DFT results

formula & functional & interfacial energy σ [J/m2] \\
\hline
Bi/CdSe(000-1) Schottky contact & DFT-r2SCAN & 0.50 \\
YSi on Si(110), with segregated P & DFT-r2SCAN & 0.60 \\
Y on AlN(0001) & DFT-r2SCAN & -0.07 \\
WNi4/AlN(0001) Schottky contact & DFT-r2SCAN & 2.64 \\
ZrZn2 on ZnO(10-10) & DFT-r2SCAN & -0.51 \\
LaIr5 on AlGaN2(10-10) & DFT-r2SCAN & 0.73 \\
Ag/β-Ga2O3(010) Schottky contact & DFT-r2SCAN & 1.87 \\
HfGa3/BP(110) Schottky contact & DFT-r2SCAN & 1.57 \\
CoAl/AlAs(110) Schottky contact & DFT-r2SCAN & 1.55 \\
CuAl/Si(110) Schottky contact & DFT-r2SCAN & 1.22 \\
ZrSi2 on Si(001), with segregated Sn & DFT-r2SCAN & 0.99 \\
FeZn13/α-Ga2O3(0001) Schottky contact & DFT-r2SCAN & 1.01 \\
LaCu2/GaN(000-1) Schottky contact & DFT-r2SCAN & 0.25 \\
ZrB2/BP(001) Schottky contact & DFT-r2SCAN & 2.69 \\
RhSn2 on ZnO(000-1) & DFT-r2SCAN & 1.01 \\
TiRu/H-terminated diamond(100) Schottky contact & DFT-r2SCAN & 2.91 \\
Hf4CuSi4/c-BN(110) Schottky contact & DFT-r2SCAN & 2.71 \\
Pt3Si/AlGaN2(10-10) Schottky contact & DFT-r2SCAN & 1.16 \\
Pt3Zn/3C-SiC(100) Schottky contact & DFT-r2SCAN & 0.37 \\
VPt3 on AlN(000-1) & DFT-r2SCAN & 1.89 \\
V3Sn/Si(110) Schottky contact & DFT-r2SCAN & -0.15 \\
NbIr/O-terminated diamond(100) Schottky contact & DFT-r2SCAN & -3.22 \\
VIr/AlGaN2(0001) Schottky contact & DFT-r2SCAN & 0.73 \\
Ti3Cu4/c-BN(110) Schottky contact & DFT-r2SCAN & 2.40 \\